rhombohedral Cd1 Pb3 S4 [R-3m] by WC -> hole effective mass m_h* harmonically averaged over directions 0.312 mₑ
trigonal I6 Rh1 Tl1 Zn1 [P312] by PBEsol -> hole effective mass m_h* harmonically averaged over directions 1.015 mₑ, arithmetic mean of the Voigt and Reuss shear moduli 8.20 GPa, E_Hill 21.49 GPa, elastic constant C11 40.31 GPa, elastic constant C12 19.52 GPa
rhombohedral ordered Mg0.4Cd0.4Hg0.2Te [R3m] by HLE17 -> hole effective mass m_h* harmonically averaged over directions 0.306 mₑ
CsAuTe [Cmcm] by BEEF-vdW -> hole effective mass m_h* harmonically averaged over directions 0.803 mₑ
Cu2AlInW4O16 [C2] by LDA+U (remark: doubtful) -> hole effective mass m_h* harmonically averaged over directions 3.452 mₑ
monoclinic ordered Ba1.5Sr0.5ZnS3 [Cm] by PBEsol -> hole effective mass m_h* harmonically averaged over directions 0.697 mₑ
Cs2ScAlTe4 [C2] by PBEsol -> hole effective mass m_h* harmonically averaged over directions 0.897 mₑ, arithmetic mean of the Voigt and Reuss shear moduli 5.95 GPa, E_Hill 15.30 GPa, highest Γ-point phonon frequency of the simulation cell 334.9 cm⁻¹, ΔH_mix relative to CsAlTe2 (C2/c) and CsScTe2 (C2/c) -21.55 meV/atom, Voigt-Reuss-Hill Poisson ratio ν_VRH 0.286
tetragonal ordered Cs0.5Rb0.5Au [P4/mmm] by r2SCAN -> hole effective mass m_h* harmonically averaged over directions 0.193 mₑ
trigonal Mg1 Se3 Zn2 [P-3m1] by r2SCAN (remark: doubtful: the gap is so narrow that the bands may be inverted) -> hole effective mass m_h* harmonically averaged over directions 0.505 mₑ
monoclinic Ca1 O6 Ta2 [C2/m] by vdW-DF2 (remark: doubtful) -> hole effective mass m_h* harmonically averaged over directions 1.702 mₑ
rhombohedral ordered In0.2Al0.8P [R3m] by r2SCAN+SOC -> hole effective mass m_h* harmonically averaged over directions 0.432 mₑ
GeSi4C4Sn [I-4] by HSE06 (remark: doubtful) -> hole effective mass m_h* harmonically averaged over directions 0.679 mₑ